First-principles data

When the solution-phase equilibrium [Au(C2H3N3)(H2O)]⁺ ⇄ [Au(C2H3N3)(OH)] + H⁺ (solvent: water) (ligand, in any protonation state: 1,2,4-triazole) is calculated with ωB97M-V/C-PCM//B3LYP-D4 with no outer waters and a literature proton hydration energy (remark: the same calculation in ωB97M-V/SMD missed its lab check), the pKa value at 25 °C is 2.2.
We ran PBE0-D3(BJ)/SMD//B3LYP-D4 with 12 explicit outer waters on the dissociation of [Ce(C2H6O7P2)(H2O)7]²⁺ into [Ce(C2H6O7P2)(OH)(H2O)5]⁺, H2O and H⁺ in water (ligand, in any protonation state: 1-hydroxyethane-1,1-diphosphonate) (remark: the same calculation in ωB97M-V/SMD missed its lab check; the method's mean absolute error on like measurements is 2.2 log units) and found that its pKa value at 25 °C is -0.2.
We ran ωB97M-V/SMD//B3LYP-D4 with no outer waters and a literature proton hydration energy on the solution-phase equilibrium [Ba(NO3)(H2O)8]⁺ ⇄ [Ba(NO3)(OH)(H2O)7] + H⁺ (solvent: water) (ligand, in any protonation state: nitrate) (remark: this method missed its lab check; the method's mean absolute error on like measurements is 4.1 log units) and found that its pKa value at 25 °C is 17.8 and its standard Gibbs free energy of reaction at 25 °C is 101.3 kJ mol⁻¹.
When the ionization equilibrium [Ge(C2H4NO2)2(OH)2] + H2O ⇌ H⁺ + [Ge(C2H4NO2)2(OH)3]⁻ in water (ligand, in any protonation state: glycinate) is calculated with DLPNO-CCSD(T)/CBS//B3LYP-D4 plus ωB97M-V/SMD solvation with no outer waters and a literature proton hydration energy (remark: the same calculation in ωB97M-V/SMD missed its lab check; the method's mean absolute error on like measurements is 4.4 log units), the pKa value at 25 °C is 14.6.
We ran ωB97M-V/SMD//B3LYP-D4 with 12 explicit outer waters on the aqueous-phase deprotonation reaction [Ni(C3H4N2)2(H2O)4]²⁺ → [Ni(C3H4N2)2(OH)(H2O)3]⁺ + H⁺ (ligand, in any protonation state: imidazole) (remark: this method missed its lab check; the method's mean absolute error on like measurements is 1.6 log units) and found that its pKa value at 25 °C is 9.4 and its standard Gibbs free energy of reaction at 25 °C is 53.6 kJ mol⁻¹.
When the aqueous equilibrium [Pd(HSO4)(H2O)3]⁺ ⇌ [Pd(SO4)(H2O)3] + H⁺ (ligand, in any protonation state: sulfate) is calculated with ωB97M-V/SMD//B3LYP-D4 with 12 explicit outer waters plus a DLPNO-CCSD(T) correction found without them (remark: the same calculation in ωB97M-V/SMD missed its lab check; the method's mean absolute error on like measurements is 1.9 log units; a species often fell apart among outer waters), the pKa value at 25 °C is -6.6.
When the solution-phase equilibrium [Mg(C2H7O7P2)(H2O)4]⁺ ⇄ [Mg(C2H6O7P2)(H2O)4] + H⁺ (solvent: water) (ligand, in any protonation state: 1-hydroxyethane-1,1-diphosphonate) is calculated with PBE0-D3(BJ)/SMD//B3LYP-D4 with 12 explicit outer waters (remark: the same calculation in ωB97M-V/SMD missed its lab check; the method's mean absolute error on like measurements is 2.2 log units), the pKa value at 25 °C is -2.2.
When the reaction [Pd(C3H2O4)(H2O)2](aq) ⇌ [Pd(C3H2O4)(OH)(H2O)]⁻(aq) + H⁺(aq) (ligand, in any protonation state: malonate) is calculated with PBE0-D3(BJ)/SMD//B3LYP-D4 with no outer waters and a literature proton hydration energy (remark: the same calculation in ωB97M-V/SMD missed its lab check; the method's mean absolute error on like measurements is 4.1 log units), the pKa value at 25 °C is 6.7.
We ran PBE0-D3(BJ)/SMD//B3LYP-D4 with no outer waters and a literature proton hydration energy on the reaction [Sn(C3H2O4)(H2O)2](aq) ⇌ [Sn(C3H2O4)(OH)]⁻(aq) + H2O + H⁺(aq) (ligand, in any protonation state: malonate) (remark: the same calculation in ωB97M-V/SMD missed its lab check; the method's mean absolute error on like measurements is 4.1 log units) and found that its pKa value at 25 °C is 3.8.
We ran ωB97M-V/SMD//B3LYP-D4 with 12 explicit outer waters on the aqueous equilibrium [Ru(CH2N5)(H2O)5]⁺ ⇌ [Ru(CH2N5)(OH)(H2O)4] + H⁺ (ligand, in any protonation state: 5-aminotetrazolate) (remark: this method missed its lab check; the method's mean absolute error on like measurements is 1.6 log units) and found that its pKa value at 25 °C is 7.8 and its standard Gibbs free energy of reaction at 25 °C is 44.6 kJ mol⁻¹.
We ran PBE0-D3(BJ)/SMD//B3LYP-D4 with no outer waters and a literature proton hydration energy on the aqueous equilibrium [Mn(C2H6O7P2)(H2O)4] ⇌ [Mn(C2H5O7P2)(H2O)4]⁻ + H⁺ (ligand, in any protonation state: 1-hydroxyethane-1,1-diphosphonate) (remark: the same calculation in ωB97M-V/SMD missed its lab check; the method's mean absolute error on like measurements is 4.1 log units) and found that its pKa value at 25 °C is 8.7.
When the solution-phase equilibrium [Pd(C2H3O2)(H2O)3]⁺ ⇄ [Pd(C2H3O2)(OH)(H2O)2] + H⁺ (solvent: water) (ligand, in any protonation state: acetate) is calculated with LC-ωPBE-D3(BJ)/SMD//B3LYP-D4 with no outer waters and a literature proton hydration energy (remark: the same calculation in ωB97M-V/SMD missed its lab check; the method's mean absolute error on like measurements is 4.1 log units), the pKa value at 25 °C is 4.5.
We ran ωB97M-V/SMD//B3LYP-D4 with 12 explicit outer waters on the aqueous equilibrium [B(C2H4NO2)(OH)2] + H2O ⇌ [B(C2H4NO2)(OH)3]⁻ + H⁺ (ligand, in any protonation state: glycinate) (remark: this method missed its lab check; the method's mean absolute error on like measurements is 1.6 log units) and found that its pKa value at 25 °C is 7.2 and its standard Gibbs free energy of reaction at 25 °C is 41.1 kJ mol⁻¹.
We ran r2SCAN-D4/SMD//B3LYP-D4 with no outer waters and a literature proton hydration energy on the aqueous equilibrium [Y(H3SiO4)(H2O)7]²⁺ ⇌ [Y(H3SiO4)(OH)(H2O)6]⁺ + H⁺ (ligand, in any protonation state: silicate) (remark: the same calculation in ωB97M-V/SMD missed its lab check; the method's mean absolute error on like measurements is 4.0 log units) and found that its pKa value at 25 °C is 7.5.
We ran ωB97M-V/C-PCM//B3LYP-D4 with no outer waters and a literature proton hydration energy on the dissociation of [Sn(NH2OH)(H2O)4]²⁺ into [Sn(NH2OH)(OH)(H2O)2]⁺, H2O and H⁺ in water (ligand, in any protonation state: hydroxylamine) (remark: the same calculation in ωB97M-V/SMD missed its lab check) and found that its pKa value at 25 °C is -4.5.
When [Ru(C3H4N2)2(H2O)4]3+ = [Ru(C3H4N2)2(OH)(H2O)3]2+ + H+ (aqueous) (ligand, in any protonation state: pyrazole) is calculated with r2SCAN-D4/SMD//B3LYP-D4 with no outer waters and a literature proton hydration energy (remark: the same calculation in ωB97M-V/SMD missed its lab check; the method's mean absolute error on like measurements is 4.0 log units), the pKa value at 25 °C is -6.2.
When the aqueous equilibrium [Cd(C3H3O4)(H2O)5]⁺ + H2O ⇌ [Cd(C3H2O4)(H2O)6] + H⁺ (ligand, in any protonation state: malonate) is calculated with PBE0-D3(BJ)/SMD//B3LYP-D4 with 12 explicit outer waters (remark: the same calculation in ωB97M-V/SMD missed its lab check; the method's mean absolute error on like measurements is 2.2 log units), the pKa value at 25 °C is 6.0.
When the aqueous equilibrium [Sc(C3H2O4)(H2O)4]⁺ + H2O ⇌ [Sc(C3H2O4)(OH)(H2O)4] + H⁺ (ligand, in any protonation state: malonate) is calculated with PBE0-D3(BJ)/SMD//B3LYP-D4 with 12 explicit outer waters (remark: the same calculation in ωB97M-V/SMD missed its lab check; the method's mean absolute error on like measurements is 2.2 log units), the pKa value at 25 °C is 9.2.
We ran DLPNO-CCSD(T)/CBS//B3LYP-D4 plus ωB97M-V/SMD solvation with no outer waters and a literature proton hydration energy on the solution-phase equilibrium [Hg(HSO4)(H2O)5]⁺ ⇄ [Hg(SO4)(H2O)5] + H⁺ (solvent: water) (ligand, in any protonation state: sulfate) (remark: the same calculation in ωB97M-V/SMD missed its lab check; the method's mean absolute error on like measurements is 4.4 log units) and found that its pKa value at 25 °C is -1.6.
When the aqueous equilibrium [Pb(C2H5O7P2)(H2O)3]⁻ ⇌ [Pb(C2H4O7P2)(H2O)]²⁻ + 2 H2O + H⁺ (ligand, in any protonation state: 1-hydroxyethane-1,1-diphosphonate) is calculated with ωB97M-V/SMD//B3LYP-D4 with no outer waters and a literature proton hydration energy (remark: this method missed its lab check; the method's mean absolute error on like measurements is 4.1 log units), the pKa value at 25 °C is 2.7 and the standard Gibbs free energy of reaction at 25 °C is 15.4 kJ mol⁻¹.
When the reaction [Sn(H3SiO4)(OH)3(H2O)2](aq) ⇌ [Sn(H3SiO4)(OH)4(H2O)]⁻(aq) + H⁺(aq) (ligand, in any protonation state: silicate) is calculated with r2SCAN-D4/SMD//B3LYP-D4 with no outer waters and a literature proton hydration energy (remark: the same calculation in ωB97M-V/SMD missed its lab check; the method's mean absolute error on like measurements is 4.0 log units), the pKa value at 25 °C is 3.7.
When the reaction [Cd(SO4)(H2O)5](aq) ⇌ [Cd(SO4)(OH)(H2O)3]⁻(aq) + H2O + H⁺(aq) (ligand, in any protonation state: sulfate) is calculated with r2SCAN-D4/SMD//B3LYP-D4 with no outer waters and a literature proton hydration energy (remark: the same calculation in ωB97M-V/SMD missed its lab check; the method's mean absolute error on like measurements is 4.0 log units), the pKa value at 25 °C is 12.0.
We ran LC-ωPBE-D3(BJ)/SMD//B3LYP-D4 with no outer waters and a literature proton hydration energy on the aqueous-phase conversion of [Pd(C3H3O4)(H2O)3]⁺ to [Pd(C3H2O4)(H2O)2] with release of H2O and H⁺ (ligand, in any protonation state: malonate) (remark: the same calculation in ωB97M-V/SMD missed its lab check; the method's mean absolute error on like measurements is 4.1 log units) and found that its pKa value at 25 °C is -2.8.
When the solution-phase equilibrium [Pb(C2HO4)(H2O)2]⁺ ⇄ [Pb(C2O4)(H2O)2] + H⁺ (solvent: water) (ligand, in any protonation state: oxalate) is calculated with PBE0-D3(BJ)/SMD//B3LYP-D4 with no outer waters and a literature proton hydration energy (remark: the same calculation in ωB97M-V/SMD missed its lab check; the method's mean absolute error on like measurements is 4.1 log units), the pKa value at 25 °C is 0.3.